Calculated properties

crystal & symmetry & method & result \\
\hline
KNaTe & Pnma, no. 62 & r²SCAN & depth of the self-trapped hole's level 0.72 eV; hole self-trapping energy 0.092 eV \\
LiPbF3 & R3c, no. 161 & r²SCAN & depth of the self-trapped hole's level 3.05 eV; hole self-trapping energy 1.27 eV; hole hopping barrier 0.504 eV \\
Na2Te4O9 (disodium tetratellurite) & P-1, no. 2 & r²SCAN & depth of the self-trapped hole's level 1.66 eV; hole self-trapping energy 0.607 eV \\
SrTiGeO5 & P2_1/c, no. 14 & r²SCAN & depth of the self-trapped hole's level 2.29 eV; hole self-trapping energy 0.996 eV \\
cubic lanthanum oxide fluoride & F-43m, no. 216 & r²SCAN & depth of the self-trapped hole's level 2.47 eV; hole self-trapping energy 1.04 eV; depth of the level of a hole self-trapped on O 2.47 eV \\
SrAlTaO5 & C2/c, no. 15 & r²SCAN & depth of the self-trapped hole's level 2.43 eV; hole self-trapping energy 0.88 eV \\
Sc3BO6 & Cmc2_1, no. 36 & r²SCAN & depth of the self-trapped hole's level 1.83 eV; hole self-trapping energy 0.56 eV \\
Cs2NaInF6 & Fm-3m, no. 225 & r²SCAN & depth of the self-trapped hole's level 4.27 eV; hole self-trapping energy 1.536 eV \\
Rb2In2B2P4O16(OH)2 & P-1, no. 2 & r²SCAN & depth of the self-trapped hole's level 2.48 eV; hole self-trapping energy 1.019 eV \\
Ga(NO2)(NO3)4 & C2, no. 5 & r2SCAN+rVV10 & depth of the self-trapped hole's level 2.30 eV; hole self-trapping energy 1.08 eV \\
Mg2ZnO3 & P-3m1, no. 164 & r²SCAN & depth of the self-trapped hole's level 1.48 eV; hole self-trapping energy 0.51 eV \\
CsTaB2O6 & Pmn2_1, no. 31 & r²SCAN & depth of the self-trapped hole's level 2.60 eV; hole self-trapping energy 1.057 eV \\